Computed values

HoZnIn in P6₃/mmc, No. 194 was studied in r²SCAN, where its ħω_p equals 3.93 eV, its rms electron group velocity at EF equals 4.65 ×10⁵ m/s, its interconnect figure of merit ρλ equals 17.6 ×10⁻¹⁶ Ω m², its smallest intraband plasma frequency equals 2.90 eV, its largest principal value of ωp equals 4.35 eV and its resistivity × MFP along the best axis equals 15.4 ×10⁻¹⁶ Ω m².
Sc4Cu3Ag in P4/mmm was studied in r²SCAN, where its ħω_p equals 4.94 eV, its rms electron group velocity at EF equals 5.10 ×10⁵ m/s, its interconnect figure of merit ρλ equals 10.7 ×10⁻¹⁶ Ω m², its smallest intraband plasma frequency equals 4.81 eV, its largest principal value of ωp equals 5.01 eV and its resistivity × MFP along the best axis equals 9.95 ×10⁻¹⁶ Ω m².